At the RPBE-D3//r2SCAN+rVV10 level, CH2 adsorbed on α-cristobalite SiO2(101) with 2.4 OSiMe3 and 2.4 OH per nm² (coverage 0.61 per nm², reacted: C2H5 (with CH3 from the surface, on Si)) (remark: not checked against measurements; one of several forms of this termination; other products may be lower) shows a reactive adsorption energy from the gas (negative if exothermic) of -4.27 eV.